Within r2SCAN+U+rVV10, CuSeO4 [P-1] is found to have a B0 of 63 GPa.
ZrNbCAs [P-6m2] was studied in DFT-r2SCAN, where its B0 equals 195 GPa.
Y2HfS5 [C2/c] was studied in DFT-r2SCAN, where its B0 equals 69 GPa.
Y2CoRu [Fm-3m] was studied in DFT-r2SCAN, where its B0 equals 94 GPa.
ZnIn2SnN4 [Pmn2_1] was studied in DFT-r2SCAN, where its B0 equals 145 GPa.
Within DFT-r2SCAN, ZrNb2C3 [C2/m] is found to have a B0 of 284 GPa.
LiAuIn3Pb [Cmcm] was studied in DFT-r2SCAN, where its B0 equals 46 GPa.
Hf2S [P63/mmc] was studied in DFT-r2SCAN, where its B0 equals 140 GPa.
Pt3AuHgIn [C2/m] was studied in DFT-r2SCAN, where its B0 equals 163 GPa.
Sc3SbS6 [C2/m] was studied in DFT-r2SCAN, where its B0 equals 54 GPa.
NiCu2Zn2 [I4/mmm] was studied in DFT-r2SCAN, where its B0 equals 152 GPa.
Within r2SCAN+rVV10, ordered Ba0.2Sr0.8O [I4/m] is found to have a B0 of 92 GPa.